[PBEsol] PdAs6H12O4 [C2/m] (remark: doubtful: it includes the strain energy of another functional's geometry): enthalpy of formation = -0.22 eV per atom
[r2SCAN] half-Heusler SnPtMn: softest optical mode frequency at q = 0 (negative if unstable) = 158.1 cm^-1